DFT results

Calculations on the (331) surface of MgZn7Se8 [F-43m] with r2SCAN meta-GGA yield a surface energy γ of 0.58 J m-2.
With r2SCAN+rVV10, we obtain for a (210)-oriented surface of CsCl-type thallium iodide [Pm-3m] a surface energy γ of 0.28 J m-2.
Calculations on a (102)-oriented surface of GaCuSeS [I212121] with r2SCAN meta-GGA yield a surface energy γ of 0.52 J m-2.
With r2SCAN+rVV10, we obtain for a (211)-oriented surface of Y4Se7 [P-4b2] a surface energy γ of 0.80 J m-2.
Calculations on the (100) surface of PdTe [P42/m] with r2SCAN+rVV10 (remark: perhaps lowered by a distortion) yield a surface energy γ of 0.85 J m-2.
Calculations on a (321)-oriented surface of SnZn12Mg3S16 [I-43m] with r2SCAN meta-GGA (remark: perhaps lowered by a distortion) yield a surface energy γ of 0.55 J m-2.
Calculations on a (210)-oriented surface of Al11Ba [I41/amd] with r2SCAN meta-GGA yield a surface energy γ of 0.83 J m-2.
With r2SCAN meta-GGA, we obtain for a (0001)-oriented surface of six-layer hexagonal barium ruthenate a surface energy γ of 1.29 J m-2.
With r2SCAN meta-GGA, we obtain for a (211)-oriented surface of Ru11Co5 [P4/mmm] (remark: perhaps lowered by a distortion) a surface energy γ of 2.44 J m-2.
Calculations on a (001)-oriented surface of GaBi2O5 [Cc] with r2SCAN meta-GGA (remark: may be polar) yield a surface energy γ of 0.69 J m-2.
Calculations on a (331)-oriented surface of Bi7Pd8RhY8 [F-43m] with r2SCAN meta-GGA yield a surface energy γ of 1.14 J m-2.
Calculations on a (301)-oriented surface of W5Ta4 [I4/mmm] with r2SCAN meta-GGA yield a surface energy γ of 3.12 J m-2.
Calculations on a (201)-oriented surface of FeYB2 [Pnma] with r2SCAN meta-GGA yield a surface energy γ of 1.92 J m-2.
With r2SCAN+U+rVV10, we obtain for a (001)-oriented surface of tetragonal strontium nickel molybdate a surface energy γ of 1.45 J m-2.
Calculations on the (041) surface of Fe3Pd8 [Cmmm] with r2SCAN meta-GGA yield a surface energy γ of 1.95 J m-2.
Calculations on a (001)-oriented surface of BiBa3As4 [Immm] with r2SCAN+rVV10 yield a surface energy γ of 0.57 J m-2.